DFT results

fluorinated monoclinic HfO2(-111) at a coverage of 18.3 F nm⁻², one impact of a neutral 75 eV Ar atom, incident along the normal, on a line that passes 1.14 Å from F 1.0 Å above the top and 1.30 Å from Hf 0.5 Å below the top, slab at 0 K, depths below the host's highest atom, negative above it by r2SCAN molecular dynamics (remark: one trajectory, not a mean) → total kinetic energy of the slab atoms after 22.3 fs 11.55 eV, total kinetic energy of the slab atoms after 23.3 fs 11.65 eV, total kinetic energy of the slab atoms after 102.3 fs 22.33 eV, total kinetic energy of the slab atoms after 356.9 fs 18.50 eV, total kinetic energy of the slab atoms after 578.7 fs 14.77 eV, total kinetic energy of the slab atoms after 806.3 fs 13.87 eV
rearranged form of bare β-Si3N4(0001), one impact of a neutral 50 eV Ar atom, incident along the normal, on a line that passes 1.78 Å from N 0.8 Å below the top and 0.46 Å from Si 1.9 Å below the top, slab at 0 K, depths below the host's highest atom, negative above it by r2SCAN molecular dynamics (remark: one trajectory, not a mean) → total kinetic energy of the slab atoms after 0.8 fs 0.00 eV, total kinetic energy of the slab atoms after 5 fs 0.00 eV, total kinetic energy of the slab atoms after 9.2 fs 0.02 eV, total kinetic energy of the slab atoms after 13.5 fs 0.23 eV, total kinetic energy of the slab atoms after 18.1 fs 1.90 eV, total kinetic energy of the slab atoms after 20.3 fs 6.45 eV
Si(100)-(2×1):H (one H per dimer atom) after exchange of 6.8 H per nm² for F, one impact of a neutral 25 eV Ar atom, incident along the normal, aimed at a point 0.1 Å from the highest Si atom, on a line that passes 0.59 Å from F 1.5 Å above the top and 0.10 Å from Si at the top, slab at 0 K, depths below the host's highest atom, negative above it by r2SCAN molecular dynamics (remark: one trajectory, not a mean) → total kinetic energy of the slab atoms after 285.9 fs 8.73 eV, total kinetic energy of the slab atoms after 369.9 fs 6.62 eV
SiO2 α-cristobalite (101) surface with 4.9 Si–H/nm², one impact of a neutral 25 eV Ar atom, incident along the normal, on a line that passes 0.66 Å from H 0.8 Å above the top and 1.16 Å from Si 0.5 Å below the top, slab at 0 K, depths below the host's highest atom, negative above it by r2SCAN molecular dynamics (remark: the total energy wasn't well conserved; one trajectory, not a mean) → total kinetic energy of the slab atoms after 41.8 fs 5.16 eV, total kinetic energy of the slab atoms after 42.9 fs 5.25 eV, total kinetic energy of the slab atoms after 94.3 fs 6.83 eV, total kinetic energy of the slab atoms after 115.3 fs 5.36 eV, total kinetic energy of the slab atoms after 136.3 fs 7.12 eV, total kinetic energy of the slab atoms after 178.3 fs 6.13 eV